V2HfTa2C5(010) surface (Immm), t_film = 4.4 Å | GGA-PBE (remark: doubtful: it includes the strain energy of another functional's geometry) | surface formation energy 1.6 J/m²
ZrTiN(100) surface (Pmn2_1), t_film = 4.7 Å | LDA | nearest-neighbor distance averaged over all atoms 2.000 Å | slab thickness d between the centres of the outermost atoms 3.028 Å | closest atom–atom distance 1.909 Å
chalcopyrite copper indium sulfide(110) surface, t_film = 7.8 Å | SCAN | electron affinity 4.3 eV [measured: CuInS2 (chalcopyrite, I-42d): electron affinity = 4.04 eV]
tetragonal tungsten disilicide(001) surface (I4/mmm), t_film = 15.6 Å | WC (remark: doubtful: it includes the strain energy of another functional's geometry) | surface formation energy 2.7 J/m²